DFT results

Crystal & Space group & System & Method & Theoretical lowest direct band-gap energy E$_{dir}$ [eV] & lab value \\
\hline
Li$_{2}$BiNbO$_{6}$ & R$\bar{3}$ & -1% biaxial strain parallel to (0001) & HSE06@PBE & 3.018 & - \\
InHF$_{2}$ & P4/mmm & - & DFT (PBE) & 2.329 & - \\
ordered Ca$_{0.5}$Ba$_{0.5}$TiO$_{3}$ & P4mm & - & LDA (VWN) & 2.239 & - \\
CuAu-ordered Ga2PAs & P-4m2 & - & GW (G₀W₀@PBE) & 1.878 & GaP0.5As0.5 (alloy, F-43m): smallest direct gap 2.04 eV (polycrystal, 1e+17 carriers per cm³, 300 K, electroreflectance) \\
Pb2SbBr & P3m1 & +1.5% biaxial strain in the (0001) plane & PBE0@PBE & 1.315 & - \\
ordered InSe$_{0.5}$S$_{0.5}$ & - & two-dimensional (2D) nanosheet & PBE0@PBE & 3.505 & - \\
zinc-blende SiC & - & +1.5% [110] uniaxial strain & GW (G₀W₀@PBEsol) & 5.443 & unstrained SiC (3C, F-43m): smallest direct gap 5.8 eV (X5v-X1c critical point transition, assigned with band calculation, reflectivity) \\
HfZr2TiO8 & Pm & +1% uniaxial strain along [001] & DFT (PBEsol) & 3.586 & - \\
ordered Cd$_{0.75}$Zn$_{0.25}$S & Cm & +2.4% [100] uniaxial strain & HSE06@PBE & 2.138 & - \\
SOD-MgO & - & - & GW (G₀W₀@PBE) & 5.426 & MgO (NaCl type, Fm-3m): band gap 8.0 eV \\
ordered Sn$_{0.25}$Si$_{0.75}$ & P$\bar{4}$m2 & - & PBE0 & 1.758 & - \\
LiNbO$_{2}$ & P6$_{3}$/mmc & +1% biaxial strain parallel to (0001) & DFT (PBEsol) & 1.599 & - \\